Computed values

Compound	Space group	System	measured	Theory	Remark	Result
ZrTaNb	P3m1, No. 156	-3.6% biaxial strain in the (0001) plane	-	DFT-HSE06	-	calculated Eg 0.0 eV
LaCuSb2O7Cl	P4/mmm, No. 123	at 6 GPa	-	DFT-HSE06	-	largest local spin magnetic moment μ_spin 0.779 Bohr magnetons
Li8Sn	I4/mmm, No. 139	-	-	DFT-PBEsol	-	heat of formation -0.2 eV per atom
Sc2Fe2CoAl	C2/m	-	-	TM	-	average DOS within approximately ±0.2 eV of the Fermi level 0.735 states/eV per atom; spin polarisation of the electronic states near the Fermi level -6.20 %; largest local spin magnetic moment μ_spin 1.747 Bohr magnetons
AuBe5-type UNi5	-	+2% biaxial strain in the (001) plane	-	r2SCAN+SOC	-	elastic strain energy 8.287 meV atom⁻¹; average of the two in-plane principal stresses (tension taken as positive) 5.177 GPa
CdLa2MnO6	R3, No. 146	R3 order with 57% unlike pairs	-	r2SCAN+rVV10	doubtful: it includes the strain energy of another functional's geometry	heat of formation -2.8 eV per atom
V4Re	I4/m	-	-	PET-OMat-S (machine-learned potential)	-	heat of formation -0.2 eV per atom
NbGe2	I4/mmm, No. 139	+1.5% biaxial strain in the (001) plane	-	DFT-PBEsol	-	average DOS within approximately ±0.2 eV of the Fermi level 0.325 states/eV per atom; average electron speed at the Fermi level 6.771 10⁵ m/s; elastic strain energy 7.261 meV atom⁻¹; average of the two in-plane principal stresses (tension taken as positive) 4.869 GPa
SnS2	R-3m, No. 166	-	SnS2 (P-3m1): bulk modulus = 27.9 GPa	rev-vdW-DF2	-	K0 33 GPa
PbCdSe2	P3m1, No. 156	-	-	GLLB-SC	doubtful	directional harmonic mean hole mass ⟨1/mh*⟩⁻¹ 0.637 m_0
YClAt2	R3m, No. 160	-	-	M11	-	calculated minimum direct energy gap 7.441 eV
In2RuAlO6	R-3, No. 148	-	-	DFT-r2SCAN	-	heat of formation -1.9 eV per atom
AgS2TaO7	Cmcm	-	-	r2SCAN+D3(BJ)	doubtful	average electron effective mass 2.10 m_0
BaZnCd6	P4/mmm, No. 123	+2% biaxial strain in the (110) plane	-	PET-MAD-S 1.6 (machine-learned potential)	-	elastic strain energy 3.785 meV atom⁻¹; average of the two in-plane principal stresses (tension taken as positive) 1.157 GPa
Ti2IrGa3	R-3m, No. 166	-	-	DFT-HSE06	doubtful: it includes the strain energy of another functional's geometry	heat of formation -0.6 eV per atom
CaPbZn2O2S2	P3m1	-	-	rev-vdW-DF2	-	single-crystal elastic constant C13 49.00 GPa; single-crystal elastic constant C33 103.7 GPa; single-crystal elastic constant C44 30.64 GPa; Poisson's ratio (Voigt–Reuss–Hill average) 0.310; longitudinal wave velocity of the polycrystalline aggregate 4.606 km s⁻¹; transverse sound velocity vt of the polycrystalline aggregate 2.417 km s⁻¹
CoAg2AuIn2	P-4m2, No. 115	on the lattice of CoPd2AuIn2	-	DFT-HSE06	-	average DOS within approximately ±0.2 eV of the Fermi level 0.361 states/eV per atom
C6H6IP	P2_1/m, No. 11	-	-	SCAN	doubtful: it includes the strain energy of another functional's geometry	heat of formation 0.0 eV per atom
Ba2Pt2Pd2P3	I-4m2, No. 119	-	-	PET-MAD-S 1.6 (machine-learned potential)	without LO-TO splitting	highest Γ-point phonon frequency 303 1/cm
MnFePb2	P4/mmm, No. 123	-	-	DFT-PBEsol	doubtful: the cell is unstable against strain in DFT	single-crystal elastic constant C11 61.77 GPa; single-crystal elastic constant C12 88.48 GPa; single-crystal elastic constant C13 56.79 GPa; single-crystal elastic constant C33 59.12 GPa; single-crystal elastic constant C44 -3.15 GPa
Ba4AsO6	R-3c, No. 167	-	-	DFT-PBEsol	-	single-crystal elastic constant C44 30.11 GPa; Poisson's ratio (Voigt–Reuss–Hill average) 0.295; longitudinal wave velocity of the polycrystalline aggregate 4.497 km s⁻¹; transverse sound velocity vt of the polycrystalline aggregate 2.423 km s⁻¹; Debye temperature ΘD from the average sound velocity 311.6 K
SnGe12Pb3	Pm, No. 6	-	-	SCAN	-	average DOS within approximately ±0.4 eV of the Fermi level 0.103 states/eV per atom
ordered Sn3.5Si0.5Pb3	R3m, No. 160	-	-	LAK	doubtful: it includes the strain energy of another functional's geometry	heat of formation 0.2 eV per atom
ordered PbSe0.8Te0.2	I4/m, No. 87	-	-	r2SCAN+rVV10	-	average electron effective mass 0.15 m_0
Lu2ScAlO6	C2/m	-	-	DFT-r2SCAN	-	heat of formation -3.6 eV per atom
Mo2RuCo5	Amm2	-	-	PBEsol+DMFT	-	maximum long-time d-shell magnetic moment in the paramagnetic phase 0.316 Bohr magnetons; largest instantaneous d-shell moment m_inst 1.772 Bohr magnetons; quasiparticle mass enhancement 1.506
Ga2Al4As3N3	P3m1	-	-	PET-OMat-S (machine-learned potential)	without LO-TO splitting	highest Γ-point phonon frequency 681 1/cm
V2S5	P2_1/m, No. 11	-	-	rev-vdW-DF2	-	volume per atom 20 A^3/atom
Tl2MnSiTe4	I-42m, No. 121	-	-	HISS	-	directional harmonic mean hole mass ⟨1/mh*⟩⁻¹ 0.520 m_0; largest local spin magnetic moment μ_spin 4.683 Bohr magnetons
InGa3BSb5	R3m, No. 160	-	-	vdW-DF-cx	-	calculated Eg 0.0 eV
Rb2Li4UO6	P-3m1, No. 164	-	-	DFT-HSE06	-	heat of formation -2.2 eV per atom
K2TiBr4I2	C2/m	-	-	M08-HX	-	calculated Eg 5.1 eV